Simulation summary

With HSE06 on r²SCAN geometries, we obtain for an O atom (bonded to 1 In and 2 Ga; 3.19 Å from the defect) at an O vacancy (charge +2; the missing O was bonded to 1 In, 2 Ga and 1 Zn; nearest metals Ga at 2.2 Å, Ga at 2.2 Å, In at 2.3 Å, Zn at 2.7 Å and In at 3.3 Å) in a-InGaZnO4 (remark: such values missed their lab check; a learned potential made the glass) a ¹⁷O QCC (C_Q) of 5.22 MHz.